- SrCaNI in R3m, no. 160, lattice fixed to that of SrCaNBr: RS-DDH theoretical lowest direct bandgap 3.181 eV